First-principles data

Formula & Space group & Case & Functional & Remark & Isotropic ¹⁷⁷Hf hyperfine coupling a [MHz] & Axial ¹⁷⁷Hf hyperfine coupling b (A∥ = a + 2b) [MHz] \\
\hline
hafnium oxide & Pca2$_1$, #29 & Ti-O pair (Ti$_{\mathrm{Hf}}$–O$_{\mathrm{i}}$), charge -1, spin 1/2, about C1 symmetry, nucleus: Hf with 8 O at 2.05 to 2.39 Å, 4.37 Å from the atom with the most spin & HSE06 & this charge is never the stable one; the electron may be partly the host's own; the isotropic part lacks core polarization & 0.61 & 2.47 \\